Simulation summary

compound, case, method, remark, "ε(-1/-2) − E_VBM, Si₀.₅Ge₀.₅ [eV]"
vacant Ge site near the interface between a pseudomorphic Si₀.₅Ge₀.₅ layer and its Si(001) substrate, "Si₀.₅Ge₀.₅ side of interface 1, d = 3.5 Å, NN = 2 Ge + 2 Si", HISS, one site in one model; the same calculation in HSE06 missed its lab check, 0.67